Computed values

rVV10 run on CsKCdO2 (space group C2/m) (remark: doubtful: it includes the strain energy of another functional's geometry) finished: formation energy = -1.2 eV per atom
rVV10 run on GaPSe4 (space group P-42c) finished: formation energy = -0.2 eV per atom
r²SCAN+rVV10 run on trigonal Pt3SSe4Te (space group P3m1) (remark: doubtful: it includes the strain energy of another functional's geometry) finished: formation energy = -0.4 eV per atom
MS-B86bl run on rhombohedral GaO3V (space group R-3) (remark: doubtful: it includes the strain energy of another functional's geometry) finished: formation energy = -2.0 eV per atom